DFT results

compound, space group, system, functional, remark, top optical phonon [cm⁻¹]
Ta2VMoGa2, P-4m2, on the lattice of Hf2VMoGa2, PBEsol, without LO-TO splitting, 269